| Formula | Symmetry | Theory | Result |
|---|---|---|---|
| Y2Ag3SnTe6 | C2/m | r2SCAN+rVV10 | theoretical VBM–CBM gap 0.00 eV |
| C17H8Fe2O5 | P-1 | r2SCAN+rVV10 | average volume per atom 10.8 Å³/atom |
| Sc5Sb2Te2 | Cmce | r2SCAN | partial DOS of Sc 3d states at EF per eV and Sc atom 1.27; partial DOS of Sb 5s states at EF per eV and Sb atom 0.008; partial DOS of Sb 5p states at EF per eV and Sb atom 0.10; partial DOS of Te 5s states at EF per eV and Te atom 0.005; partial DOS of Te 5p states at EF per eV and Te atom 0.053 |
| Tl4OF2 | I-42m | HSE06 | theoretical minimum direct energy gap 2.14 eV; theoretical Eg^SOC 1.52 eV; theoretical lowest direct bandgap including spin-orbit interaction 2.05 eV |